When H-saturated 4H-SiC(000-1) (one H on each topmost C) after 3.1 HF/nm² of adsorption (lateral cell area of 0.98 nm²) is calculated with r²SCAN+rVV10 (remark: a rebuilt layer, which a real surface needn't reach; from a provisional projection; on the hexagonally stacked one of this polytype's two terraces), the mean ICOHP per H–C bond, added H with 1 C neighbours is -9.28 eV and the mean hydrogen–carbon bond order (ICOBI) for added hydrogen bound to 1 C is 0.91.